First-principles data

Ge2 Sc2 Te5 in P-3m1, trigonal (ordered P-3m1 structure with 14% unlike-atom pairs) was studied in rev-vdW-DF2, where its density of states within about 0.4 eV of the Fermi level equals 0.219 states/eV per atom and its energy relative to the P-3m1 order with 29% unlike pairs equals -10.11 meV/atom. C3 N3 Ta5 V1 in Imm2, orthorhombic was studied in AM05, where its density of states within about 0.4 eV of the Fermi level equals 0.338 states/eV per atom.